First-principles data

compound & case & method & remark & energy relative to the polar orthorhombic Pca2_1 phase [meV per formula unit] \\
\hline
(La, Sc)-codoped ZrO$_2$ in the antipolar Pbca structure (3.12% and 3.12% cation substitution, respectively, with compensating vacancies at 1.56% of O sites) & stress-free, Zr$_{30}$LaScO$_{63}$ SQS supercell, one configuration & HSE06 on r²SCAN+rVV10 geometries & not checked against measurements & -7.1 \\
antipolar Pbca phase of ZrO$_2$ with Y and V substituted on 6.25% and 6.25% of the cation sites, respectively & stress-free, Zr$_{28}$Y$_2$V$_2$O$_{64}$ SQS supercell, one configuration & r²SCAN+rVV10 & not checked against measurements & 6.5 \\
antipolar o-Hf$_{0.75}$Zr$_{0.25}$O$_2$ (Pbca) with 3.12% Ca cation substitution compensated by 1.56% vacancies on the O sublattice & stress-free, Hf$_{23}$Zr$_8$CaO$_{63}$ SQS supercell, one configuration & r2SCAN meta-GGA & not checked against measurements & -15.4 \\
Sc,H-codoped monoclinic ZrO$_2$ (P21/c) with Sc on 3.12% of cation sites and H on 1.56% of anion sites & stress-free, Zr$_{31}$ScO$_{63}$H SQS supercell, one configuration & r2SCAN meta-GGA & not checked against measurements & -52.4 \\
antipolar orthorhombic (Pbca) Hf0.25Zr0.75O2 with Al on 6.25% of the cation sites and compensating vacancies on 1.56% of the O sites & stress-free, one quasi-random Zr23Hf7Al2O63 cell & HSE06 on r²SCAN+rVV10 geometries & not checked against measurements & 12.5 \\
HfO$_2$, tetragonal, S.G. P42/nmc, cation sites 6.25% La and 6.25% V & stress-free, Hf$_{28}$La$_2$V$_2$O$_{64}$ SQS supercell, one configuration & DFT (PBEsol) & the same calculation in r2SCAN+rVV10 missed its lab check; the tetragonal cell is distorted, and is tetragonal only on average & -17.8 \\
Y-doped m-HfO$_2$ (P21/c, 12.5% cation substitution, charge-compensating vacancies at 3.12% of O sites, dopants sequentially filling neighboring cation planes normal to the polar-phase b axis) & relaxed lattice, Hf$_{28}$Y$_4$O$_{62}$ simulation cell & r²SCAN+rVV10 & not checked against measurements & -10.5 \\
La,H-codoped monoclinic Hf$_{0.5}$Zr$_{0.5}$O$_2$ (P21/c) with La on 3.12% of cation sites and H on 1.56% of anion sites & stress-free, Zr$_{16}$Hf$_{15}$LaO$_{63}$H SQS supercell, one configuration & DFT-LDA & not checked against measurements & -29.3 \\
tetragonal (P42/nmc) Hf0.5Zr0.5O2 with Y on 6.25% of the cation sites and W on 3.12% of the cation sites & stress-free, one quasi-random Zr15Hf14Y2WO64 cell & r²SCAN+rVV10 & this method missed its lab check & 28.1 \\
antipolar Pbca Hf$_{0.5}$Zr$_{0.5}$O$_2$ co-doped with 12.5% Gd on the cation sublattice and 6.25% F on the anion sublattice & stress-free, Hf$_{14}$Zr$_{14}$Gd$_4$O$_{60}$F$_4$ SQS supercell, one configuration & r2SCAN meta-GGA & not checked against measurements & -9.3 \\
antipolar orthorhombic (Pbca) ZrO2 with S on 3.12% of the anion sites & stress-free, Zr32O62S2 cell & DFT-LDA & not checked against measurements & -20.5 \\
antipolar Pbca phase of HfO$_2$ with La and V substituted on 3.12% and 3.12% of the cation sites, respectively & stress-free, Hf$_{30}$LaVO$_{64}$ SQS supercell, one configuration & DFT-LDA & not checked against measurements & -19.3 \\
(Sr, Ta) co-doped monoclinic ZrO$_2$ (P21/c) with 3.12% Sr and 6.25% Ta on the cation sites & stress-free, Zr$_{29}$Ta$_2$SrO$_{64}$ SQS supercell, one configuration & DFT (PBEsol) & not checked against measurements & -47.0 \\
Sc/W co-doped orthorhombic Pbcn Hf$_{0.5}$Zr$_{0.5}$O$_2$ with 12.5% Sc and 6.25% W on the cation sites & stress-free, Hf$_{13}$Zr$_{13}$Sc$_4$W$_2$O$_{64}$ SQS supercell, one configuration & r2SCAN meta-GGA & not checked against measurements & 9.5 \\
antipolar o-Hf$_{0.25}$Zr$_{0.75}$O$_2$ (Pbca) with 6.25% Ca cation substitution compensated by 3.12% vacancies on the O sublattice & stress-free, Zr$_{23}$Hf$_7$Ca$_2$O$_{62}$ SQS supercell, one configuration & r2SCAN meta-GGA & not checked against measurements & -13.3 \\
Hf$_{0.5}$Zr$_{0.5}$O$_2$, tetragonal, S.G. P42/nmc, cation sites 6.25% Si and 6.25% Ce & stress-free, Hf$_{14}$Zr$_{14}$Si$_2$Ce$_2$O$_{64}$ SQS supercell, one configuration & DFT-LDA & the same calculation in r2SCAN+rVV10 missed its lab check; the tetragonal cell is distorted, and is tetragonal only on average & -80.0 \\